First-principles data

When fresnoite-type Ba2VSi2O8 is calculated with r2SCAN+U and HSE06, the clamped-ion dielectric permittivity ε(∞) is 3.03, the ε_ion is 7.57, the refractive index is 1.74, the optical anisotropy Δn is 0.014, the sub-gap reflectivity R is 0.073 and the αe is 18.2 Å³ per formula unit.

When MnGa4 (space group Im-3m) (T = 600 K) is calculated with r2SCAN (remark: metallic, and in good metals electrons carry most of the heat; the lattice part leaves out scattering by electrons, so may be too high), the lattice thermal conductivity (kL) is 3.8 W/mK, the lattice thermal conductivity κ_pure of isotopically pure material is 3.8 W/mK, the lattice thermal conductivity at a grain size of 100 nm is 3.0 W/mK, the lattice thermal diffusivity is 1.6 mm²/s, the CV/V is 2.36 MJ/(m³ K) and the heat-capacity-weighted anharmonic phonon linewidth as a percentage of frequency is 2.8.

When Ba2ScRuO6 (space group Fm-3m) is calculated with r2SCAN and HSE06, the maximum polar LO phonon wavenumber is 717 cm⁻¹.

We ran r2SCAN+rVV10 and r2SCAN on Ba2OS (space group Pmn2_1) and found that its maximum longitudinal piezoelectric coefficient e33* is 1.00 C/m², its maximum longitudinal piezoelectric coefficient d33* is 17.7 pC/N, its maximum shear piezoelectric charge constant is 20.3 pC/N, its hydrostatic charge coefficient dh (absolute value) is 6.5 pC/N, its maximum longitudinal piezoelectric voltage coefficient g33* is 131 mV m/N and its maximum thickness-mode electromechanical coupling coefficient k_t² is 10.2 %.

When p-type conduction in Ag3Sc(PO4)2 (space group C2/m) is calculated with HSE06 + SOC (remark: The holes are so heavy that they may hop rather than move in bands, which the calculation assumes), the largest ratio of power factor to scattering time at 300 K is 14 ×10¹⁰ W/(m K² s), the largest ratio of power factor to scattering time at 600 K is 13 ×10¹⁰ W/(m K² s) and the largest ratio of power factor to scattering time at 900 K is 10 ×10¹⁰ W/(m K² s).

We ran HSE06 + SOC on p-type conduction in CaLa2O4 (space group Pnma) and found that its thermopower S with 1e+18 carriers/cm³ at 900 K is 756 μV K⁻¹, its thermopower S with 1e+19 carriers/cm³ at 900 K is 558 μV K⁻¹, its thermopower S with 1e+20 carriers/cm³ at 900 K is 361 μV K⁻¹ and its thermopower S with 1e+21 carriers/cm³ at 900 K is 171 μV K⁻¹.

We ran r2SCAN on AgAsSeO6 (space group P312) (T = 600 K) and found that its lattice thermal conductivity κL in the a direction is 4.1 W/mK, its lattice thermal conductivity along the b axis is 4.1 W/mK and its lattice thermal conductivity κl in the c direction is 0.80 W/mK.

We ran r2SCAN on Bi(SeO3)Cl (space group Pnma) and found that its root-mean-square displacement of Bi along one axis at 0 K is 0.035 angstrom, its root-mean-square displacement of Se along one axis at 0 K is 0.042 angstrom, its root-mean-square displacement of Cl along one axis at 0 K is 0.068 angstrom and its root-mean-square displacement of O along one axis at 0 K is 0.064 angstrom.

We ran r2SCAN+U on Ce2Br5 (space group P2_1/m) and found that its formation energy relative to the convex hull is 0.0 meV per atom and its density is 4.91 g cm⁻³.

We ran r2SCAN + SOC on holes in Cs2PaF7 (space group C2/c) (remark: The holes are so heavy that they may hop rather than move in bands, which the calculation assumes) and found that its largest ratio of power factor to scattering time at 300 K is 1.6 ×10¹⁰ W/(m K² s), its largest ratio of power factor to scattering time at 600 K is 1.2 ×10¹⁰ W/(m K² s) and its largest ratio of power factor to scattering time at 900 K is 1.2 ×10¹⁰ W/(m K² s).

When CaCrB3O7 (space group Cmme) is calculated with HSE06, the clamped-ion dielectric permittivity ε(∞) is 3.36, the refractive index is 1.83, the optical anisotropy Δn is 0.126, the sub-gap reflectivity R is 0.086 and the αe is 11.0 Å³ per formula unit.

We ran HSE06 on CaHfSiO5 (space group C2/c) and found that its clamped-ion dielectric permittivity ε(∞) is 3.20, its refractive index is 1.79, its optical anisotropy Δn is 0.058, its sub-gap reflectivity R is 0.080 and its αe is 10.2 Å³ per formula unit.

We ran r2SCAN + SOC on p-type conduction in BaSrTa2O7 (space group Immm) and found that its largest ratio of power factor to scattering time at 300 K is 9.2 ×10¹⁰ W/(m K² s), its largest ratio of power factor to scattering time at 600 K is 16 ×10¹⁰ W/(m K² s) and its largest ratio of power factor to scattering time at 900 K is 24 ×10¹⁰ W/(m K² s).

We ran r2SCAN on strontium hexaaluminate (SrAl12O19) and found that its bulk modulus B is 215 GPa.

When MgCd4O5 (space group I4/m) is calculated with r2SCAN + SOC (remark: The undoped crystal's own electrons and holes change the coefficient by 10 μV/K or more up to 10¹⁹ per cm³ at 600 K and up to 10²⁰ at 900 K, and the second set's often at heavier doping and lower temperature too. Those values, of which some even have their sign reversed, hang on the gap, and on giving electrons and holes the same relaxation time. r2SCAN usually makes a gap too narrow. HSE06 gives these bands a gap of 1.33 eV), the intrinsic Saa(600 K) is -374 μV K⁻¹, the intrinsic Saa(900 K) is -253 μV K⁻¹, the undoped c-axis Seebeck coefficient at 600 K is -146 μV K⁻¹ and the undoped c-axis Seebeck coefficient at 900 K is -73 μV K⁻¹.

We ran r2SCAN+rVV10 on C18H28FeN14O2Se2 (space group P-1) (remark: without LO-TO splitting) and found that its highest phonon wavenumber at q = 0 (without LO–TO splitting) is 3642 cm⁻¹.